Task: estimate the r²SCAN result for Ga impurity at the bcc-Mo Σ11(332)[1-10] STGB (1 solute atom per 0.93 nm²) (remark: this method missed its lab check).
Answer: E_seg,min (from a bulk Mo substitutional site, negative if bound) -0.56 eV